PbHgSr in P6₃mc, #186, r²SCAN geometry
functional: LAK + Boltzmann transport with a constant mean free path
remark: the same calculation in r2SCAN missed its lab check
ordinary weak-field Hall coefficient at 295 K (negative if electron-like) (field along a): -94.0 ×10⁻¹⁰ m³/C
ordinary weak-field Hall coefficient at 295 K (negative if electron-like) (field along c): -72.8 ×10⁻¹⁰ m³/C
ordinary weak-field Hall coefficient at 295 K (negative if electron-like) (averaged over directions): -87.0 ×10⁻¹⁰ m³/C

Pb₂Pd in I4/mcm, #140, r²SCAN geometry
functional: r2SCAN + Boltzmann transport with a constant relaxation time
remark: this method missed its lab check on Hall coefficients for a constant mean free path; a component's sign depends on the scattering that is assumed
ordinary weak-field Hall coefficient at 295 K (negative if electron-like) (field along a): 0.270 ×10⁻¹⁰ m³/C
ordinary weak-field Hall coefficient at 295 K (negative if electron-like) (field along c): -2.22 ×10⁻¹⁰ m³/C
ordinary weak-field Hall coefficient at 295 K (negative if electron-like) (averaged over directions): -0.559 ×10⁻¹⁰ m³/C

ScNi4Sn in F-43m
functional: r2SCAN + Boltzmann transport with electron-phonon scattering
remark: this method missed its lab check on Hall coefficients for a constant mean free path
ordinary weak-field Hall coefficient at 295 K (negative if electron-like): 2.69 ×10⁻¹⁰ m³/C
phonon-limited Hall mobility at 295 K: 5.3 cm²/(V s)

ZrNiAl in P-62m, r2SCAN structure
functional: r2SCAN + Boltzmann transport with a constant mean free path
remark: this method missed its lab check; so anisotropic that a polycrystal's value can lie far from the mean
ordinary weak-field Hall coefficient at 295 K (negative if electron-like) (field along a): -0.772 ×10⁻¹⁰ m³/C
ordinary weak-field Hall coefficient at 295 K (negative if electron-like) (field along c): 73.9 ×10⁻¹⁰ m³/C
ordinary weak-field Hall coefficient at 295 K (negative if electron-like) (averaged over directions): 24.1 ×10⁻¹⁰ m³/C

AlTaNi₂ in Fm3̄m, #225, r²SCAN geometry
functional: HSE06 + Boltzmann transport with a constant relaxation time
remark: the same calculation in r2SCAN missed its lab check on Hall coefficients for a constant mean free path; the lattice has imaginary phonons at 295 K in one or more functionals
ordinary weak-field Hall coefficient at 295 K (negative if electron-like): 1.78 ×10⁻¹⁰ m³/C

SnPdMgLi in F4̄3m, #216, r²SCAN geometry
functional: PBEsol + Boltzmann transport with a constant relaxation time
remark: the same calculation in r2SCAN missed its lab check on Hall coefficients for a constant mean free path
ordinary weak-field Hall coefficient at 295 K (negative if electron-like): 2.01 ×10⁻¹⁰ m³/C

Ta2OsB2 in P4/mnc, r2SCAN structure
functional: HSE06 + Boltzmann transport with a constant mean free path
remark: the same calculation in r2SCAN missed its lab check; the mean Hall coefficient's sign depends on the scattering that is assumed
ordinary weak-field Hall coefficient at 295 K (negative if electron-like) (field along a): 4.23 ×10⁻¹⁰ m³/C
ordinary weak-field Hall coefficient at 295 K (negative if electron-like) (field along c): -6.61 ×10⁻¹⁰ m³/C
ordinary weak-field Hall coefficient at 295 K (negative if electron-like) (averaged over directions): 0.619 ×10⁻¹⁰ m³/C

KHg2-type Al₂Sr, DFT-r2SCAN optimised structure, a_0 < c_0 < b_0
functional: r2SCAN + Boltzmann transport with a constant mean free path
remark: this method missed its lab check; a component's sign depends on the scattering that is assumed; the bands' parts of the mean Hall coefficient nearly cancel, so unequal scattering could change even its sign; so anisotropic that a polycrystal's value can lie far from the mean
ordinary weak-field Hall coefficient at 295 K (negative if electron-like) (field along a): -5.84 ×10⁻¹⁰ m³/C
ordinary weak-field Hall coefficient at 295 K (negative if electron-like) (field along b): 12.1 ×10⁻¹⁰ m³/C
ordinary weak-field Hall coefficient at 295 K (negative if electron-like) (field along c): 5.58 ×10⁻¹⁰ m³/C
ordinary weak-field Hall coefficient at 295 K (negative if electron-like) (averaged over directions): 3.95 ×10⁻¹⁰ m³/C

Bi₃Se₄ in R3̄m, #166, r²SCAN geometry
functional: PBEsol + Boltzmann transport with a constant mean free path
remark: the same calculation in r2SCAN missed its lab check; without dispersion, so weakly bound layers or chains may lie too far apart; so anisotropic that a polycrystal's value can lie far from the mean
ordinary weak-field Hall coefficient at 295 K (negative if electron-like) (field along a): -9.57 ×10⁻¹⁰ m³/C
ordinary weak-field Hall coefficient at 295 K (negative if electron-like) (field along c): 4.29 ×10⁻¹⁰ m³/C
ordinary weak-field Hall coefficient at 295 K (negative if electron-like) (averaged over directions): -4.95 ×10⁻¹⁰ m³/C

ZnNi₃La₃ in Cmcm, #63, structure optimized with r2SCAN, axes chosen so that c > b > a
functional: r2SCAN + Boltzmann transport with a constant relaxation time
remark: this method missed its lab check on Hall coefficients for a constant mean free path; a component's sign depends on the scattering that is assumed
ordinary weak-field Hall coefficient at 295 K (negative if electron-like) (field along a): -4.68 ×10⁻¹⁰ m³/C
ordinary weak-field Hall coefficient at 295 K (negative if electron-like) (field along b): -0.964 ×10⁻¹⁰ m³/C
ordinary weak-field Hall coefficient at 295 K (negative if electron-like) (field along c): -2.81 ×10⁻¹⁰ m³/C
ordinary weak-field Hall coefficient at 295 K (negative if electron-like) (averaged over directions): -2.82 ×10⁻¹⁰ m³/C

Td-niobium iridium tetratelluride, structure optimized with r2SCAN, axes chosen so that c > b > a
functional: HSE06 + Boltzmann transport with a constant mean free path
remark: the same calculation in r2SCAN missed its lab check; without dispersion, so weakly bound layers or chains may lie too far apart; its Fermi surface is small, so slight doping could change this greatly; this method found a gap on its coarse mesh, which may be false; so anisotropic that a polycrystal's value can lie far from the mean
ordinary weak-field Hall coefficient at 295 K (negative if electron-like) (field along a): 807 ×10⁻¹⁰ m³/C
ordinary weak-field Hall coefficient at 295 K (negative if electron-like) (field along b): 202 ×10⁻¹⁰ m³/C
ordinary weak-field Hall coefficient at 295 K (negative if electron-like) (field along c): -518 ×10⁻¹⁰ m³/C
ordinary weak-field Hall coefficient at 295 K (negative if electron-like) (averaged over directions): 163 ×10⁻¹⁰ m³/C

SnAl₅Ba₅ in P6̄m2, #187, r²SCAN geometry
functional: PBEsol + Boltzmann transport with a constant relaxation time
remark: the same calculation in r2SCAN missed its lab check on Hall coefficients for a constant mean free path
ordinary weak-field Hall coefficient at 295 K (negative if electron-like) (field along a): 11.4 ×10⁻¹⁰ m³/C
ordinary weak-field Hall coefficient at 295 K (negative if electron-like) (field along c): -12.2 ×10⁻¹⁰ m³/C
ordinary weak-field Hall coefficient at 295 K (negative if electron-like) (averaged over directions): 3.52 ×10⁻¹⁰ m³/C